Simulation summary

When an As dangling bond (backed by one Al, one Ga and one In) with added OH near the interface of Al2O3 on As-terminated In0.5Ga0.5As(001) (1.1 Å below the upper Al2O3/As-terminated In0.5Ga0.5As(001) interface (interface 1), in the In0.5Ga0.5As) is calculated with DFT-r2SCAN (remark: one site in one model; the site was built around H, so may be tight; a lower structure may be missing; the passivant doesn't stay bonded at the defect; the defect moves or rebonds away from this site; not checked against measurements), the passivation reaction energy (negative if exothermic) exchanging atoms with O2 molecules and H2 molecules at a Fermi level at mid-gap of In0.5Ga0.5As is -3.59 eV and the passivation energy E_pass (H2O in, 1/2 H2 out, negative = exothermic) at midgap Fermi level of In0.5Ga0.5As is -1.11 eV. When a Si dangling bond (backed by one Ge, one O and one Si) with added OH near the interface of HfO2/SiO2 on Si0.5Ge0.5(001) strained to Si (0.4 Å into the Si0.5Ge0.5 from interface 4, lower (001) face of Si0.5Ge0.5 against SiO2) is calculated with HISS (remark: one site in one model; the site was built around H, so may be tight; a lower structure may be missing; not checked against measurements), the passivation reaction energy (negative if exothermic) exchanging atoms with O2 molecules and H2 molecules at a Fermi level at mid-gap of Si0.5Ge0.5 is -5.04 eV and the passivation energy E_pass (H2O in, 1/2 H2 out, negative = exothermic) at midgap Fermi level of Si0.5Ge0.5 is -2.28 eV.